DFT results

When Sn2GeSi3N8 (space group Pm) (-3% biaxial strain in the (001) plane) is calculated with MACE-MPA-0 (machine-learned potential), the ΔE vs. the undeformed cell is 15.46 meV atom⁻¹ and the mean in-plane stress (negative in compression) is -6.589 GPa.
We ran r2SCAN+rVV10 on monoclinic Ge$_{2}$OF$_{2}$ (space group C2/m) (-1.5% biaxial strain parallel to (001)) and found that its ΔE vs. the undeformed cell is 1.383 meV atom⁻¹ and its mean in-plane stress (negative in compression) is -0.547 GPa.
When rhombohedral ordered GaSe$_{0.5}$S$_{0.5}$ (space group R3m) (applied [1$\bar{1}$00]–[0001] shear of +3.38%) is calculated with PET-OMat-S+D3(BJ) (machine-learned potential), the ΔE vs. the undeformed cell is 0.793 meV atom⁻¹ and the shear component of the stress tensor is 0.355 GPa.
We ran GFN1-xTB (tight binding) on In5Al2N7 (space group C2) (-0.8% biaxial strain in the (001) plane) and found that its ΔE vs. the undeformed cell is 0.797 meV atom⁻¹ and its mean in-plane stress (negative in compression) is -1.008 GPa.
When an isolated sheet of InSe (isotropic in-plane strain of -2%) is calculated with DFT-PBE, the ΔE vs. the undeformed cell is 6.023 meV atom⁻¹ and the average in-plane stress (tensile positive) is -1.371 N/m.
We ran PBE+D3(BJ) on NaAgSe (space group P4/nmm) (+1.5% biaxial strain in the (001) plane) and found that its ΔE vs. the undeformed cell is 1.879 meV atom⁻¹ and its mean in-plane stress (negative in compression) is 0.954 GPa.
When a sheet of RhO2 (+1% biaxial strain in its plane) is calculated with PET-OMat-S (machine-learned potential), the ΔE vs. the undeformed cell is 2.647 meV atom⁻¹ and the average in-plane stress (tensile positive) is 1.527 N/m.
We ran DFT-PBEsol on zinc-blende ZnS (+2.4% uniaxial deformation along [111], cell otherwise fixed) and found that its ΔE vs. the undeformed cell is 4.477 meV atom⁻¹ and its longitudinal stress in uniaxial tension (+) or compression (−) is 3.323 GPa.
We ran PET-MAD-S 1.6+D3(BJ) (machine-learned potential) on monoclinic Se$_{3}$Cl$_{2}$ (space group P2$_{1}$/c) (uniaxial strain ∥ [100]: -2.4%) and found that its ΔE vs. the undeformed cell is 1.186 meV atom⁻¹ and its longitudinal stress in uniaxial tension (+) or compression (−) is -0.619 GPa.
When rhombohedral BiSb$_{3}$Te$_{6}$ (space group R3m) (uniaxial strain ∥ [1$\bar{1}$00]: +1%) is calculated with PBE+D3(BJ), the ΔE vs. the undeformed cell is 0.490 meV atom⁻¹ and the longitudinal stress in uniaxial tension (+) or compression (−) is 0.491 GPa.
We ran PW91 on rutile SnO$_{2}$ (+1.5% uniaxial deformation along [100], cell otherwise fixed) and found that its ΔE vs. the undeformed cell is 1.656 meV atom⁻¹ and its longitudinal stress in uniaxial tension (+) or compression (−) is 3.172 GPa.
We ran DFT-PBE on trigonal Hf$_{2}$NbN$_{3}$ (space group P$\bar{3}$m1) (uniaxial strain ∥ [0001]: +3%) (remark: doubtful) and found that its ΔE vs. the undeformed cell is 9.759 meV atom⁻¹.